Simulation summary

PdCo2RuGe2 in No. 187, at 20 GPa by PBE → unit-cell parameter a 4.106 angstrom, c 5.038 angstrom, mass density 10.62 g/cm^3, average nearest-neighbor distance ⟨dNN⟩ 2.403 angstrom, d_min(Co–first shell) 2.468 angstrom, maximum first-shell Co–neighbour separation r_max 2.696 angstrom
InAlPSb in No. 156, +2% (10-10) biaxial strain by PBE → volume per atom 29 Å^3/atom
Mg2SnSiO6 in No. 146, under uniaxial strain of +3% in the [0001] direction, other dimensions fixed by PBEsol (remark: doubtful) → harmonic mean of the directional hole effective masses 2.173 m_e
Li6CdO4 in No. 137, in the unit cell of Li6ZnO4 by PBE → conduction-band effective mass 0.57 m_e
ErDy4Mn6In18 in No. 82 by PBE → unit-cell parameter a 9.967 angstrom, c 14.11 angstrom
BaSrNbTiO6 in No. 47 by r²SCAN → unit-cell parameter a 4.022 angstrom, length of lattice vector b 5.669 angstrom, c 5.681 angstrom, mass density 5.920 g/cm^3, average nearest-neighbor distance ⟨dNN⟩ 2.170 angstrom
ScAlSi in No. 187 by PBE → mass density 3.096 g/cm^3, average nearest-neighbor distance ⟨dNN⟩ 2.585 angstrom, unit-cell parameter a 4.119 angstrom, c 3.650 angstrom, mean bond length between the Al site and its 3 nearest neighbours 2.378 angstrom
OsSnSe in No. 31 by PBE → formation energy per atom -0.1 eV per atom